Computed values

Q: What does DFT-LDA give for the (100) surface of SnSi2 (I-4m2) (6.1 Å film, hydrogen-capped) (remark: doubtful: it includes the strain energy of another functional's geometry)?
A: The surface formation energy with respect to the bulk and H₂ molecules is 0.177 J/m².

Task: estimate the revPBE+D3(BJ) result for ordered Si₀.₅Sn₀.₅(100) surface (Imm2, No. 44) (film thickness: 8.4 Å, termination: H) (remark: doubtful: it includes the strain energy of another functional's geometry).
Answer: surface formation energy with respect to the bulk and H₂ molecules 0.455 J/m²

Q: What does DFT (r2SCAN) give for ordered Ge₀.₇₅Si₀.₂₅(112̄0) surface (R3m, No. 160) (film thickness: 4.0 Å, termination: H)?
A: The surface formation energy with respect to the bulk and H₂ molecules is 0.270 J/m².

Q: What does PET-OMAD-S (machine-learned potential) give for the (11-20) surface of SnGe3 (R3m) (8.3 Å film, hydrogen-capped)?
A: The surface formation energy with respect to the bulk and H₂ molecules is 0.327 J/m².

Q: What does SCAN give for ordered Sn₀.₂₅Si₀.₇₅(100) surface (P2/m, No. 10) (film thickness: 5.7 Å, termination: H) (remark: doubtful: it includes the strain energy of another functional's geometry)?
A: The surface formation energy with respect to the bulk and H₂ molecules is 0.189 J/m².

Task: estimate the WC result for ordered Sn₀.₂₅Si₀.₂₅Ge₀.₅(112̄0) surface (R3m, No. 160) (film thickness: 6.2 Å, termination: H).
Answer: surface formation energy with respect to the bulk and H₂ molecules 0.167 J/m²

Task: estimate the DFT (PBE) result for wurtzite Si₀.₅Ge₀.₅(112̄0) surface (film thickness: 11.9 Å, termination: H).
Answer: surface formation energy with respect to the bulk and H₂ molecules 0.232 J/m²

Q: What does DFT (PBE) give for diamond-cubic germanium(311) surface (Fd3̄m, No. 227) (film thickness: 5.2 Å, termination: H)?
A: The surface formation energy with respect to the bulk and H₂ molecules is 0.507 J/m².

Q: What does MS2 give for 4H-silicon carbide(101̄0) surface (film thickness: 10.7 Å, termination: H) (remark: doubtful: it includes the strain energy of another functional's geometry)?
A: The surface formation energy with respect to the bulk and H₂ molecules is -0.136 J/m².

Task: estimate the DFT (PBEsol) result for SnSi₅(010) surface (Imm2, No. 44) (film thickness: 11.9 Å, termination: H).
Answer: surface formation energy with respect to the bulk and H₂ molecules 0.186 J/m²

Q: What does DFT (PBE) give for the (111) face of cubic diamond (carbon) (film thickness: 16.4 Å, termination: H)?
A: The surface formation energy with respect to the bulk and H₂ molecules is -1.051 J/m².

Q: What does DFT (PBE) give for Si₃Ge₂Sn(112̄0) surface (P3m1, No. 156) (film thickness: 4.0 Å, termination: H) (remark: doubtful: it includes the strain energy of another functional's geometry)?
A: The surface formation energy with respect to the bulk and H₂ molecules is 0.188 J/m².

Q: What does PET-OMat-S (machine-learned potential) give for c-silicon(311) surface (film thickness: 9.8 Å, termination: H)?
A: The surface formation energy with respect to the bulk and H₂ molecules is 0.268 J/m².

Task: estimate the WC result for alpha-tin(110) surface (film thickness: 14.1 Å, termination: H).
Answer: surface formation energy with respect to the bulk and H₂ molecules 0.397 J/m²

Task: estimate the DFT-LDA result for ordered Ge₀.₂Si₀.₈(001) surface (C2/m, No. 12) (film thickness: 8.3 Å, termination: H) (remark: doubtful: it includes the strain energy of another functional's geometry).
Answer: surface formation energy with respect to the bulk and H₂ molecules 0.224 J/m²

Q: What does DFT (r2SCAN) give for the (11-20) surface of Sn3Ge (P3m1) (4.5 Å film, hydrogen-capped)?
A: The surface formation energy with respect to the bulk and H₂ molecules is 0.410 J/m².

Q: What does DFT (PBEsol) give for SnSi₂Ge₃(112̄0) surface (P3m1, No. 156) (film thickness: 8.1 Å, termination: H)?
A: The surface formation energy with respect to the bulk and H₂ molecules is 0.232 J/m².

Task: estimate the DFT (PBE) result for the (110) surface of SnGe (F-43m) (6.6 Å film, hydrogen-capped).
Answer: surface formation energy with respect to the bulk and H₂ molecules 0.386 J/m²

Task: estimate the RPBE result for Si₃GeSn₂(100) surface (Imm2, No. 44) (film thickness: 4.2 Å, termination: H) (remark: doubtful: it includes the strain energy of another functional's geometry).
Answer: surface formation energy with respect to the bulk and H₂ molecules 0.229 J/m²

Task: estimate the DFT (PBE) result for the (100) surface of SnGe4Si (Imm2) (8.2 Å film, hydrogen-capped) (remark: doubtful: it includes the strain energy of another functional's geometry).
Answer: surface formation energy with respect to the bulk and H₂ molecules 0.319 J/m²

Task: estimate the PET-OMat-S (machine-learned potential) result for ordered Sn₀.₅Ge₀.₂₅Si₀.₂₅(112̄0) surface (R3m, No. 160) (film thickness: 4.3 Å, termination: H).
Answer: surface formation energy with respect to the bulk and H₂ molecules 0.264 J/m²

Q: What does PET-MAD-S 1.6 (machine-learned potential) give for zinc-blende tin carbide(110) surface (film thickness: 3.6 Å, termination: H)?
A: The surface formation energy with respect to the bulk and H₂ molecules is -0.115 J/m².

Q: What does SevenNet-l3i5 (machine-learned potential) give for Ge₅Si(100) surface (I4̄m2, No. 119) (film thickness: 6.1 Å, termination: H)?
A: The surface formation energy with respect to the bulk and H₂ molecules is 0.407 J/m².

Task: estimate the DFT (PBE) result for ordered Ge₀.₂₅Si₀.₇₅(112̄0) surface (R3m, No. 160) (film thickness: 7.8 Å, termination: H) (remark: doubtful: it includes the strain energy of another functional's geometry).
Answer: surface formation energy with respect to the bulk and H₂ molecules 0.083 J/m²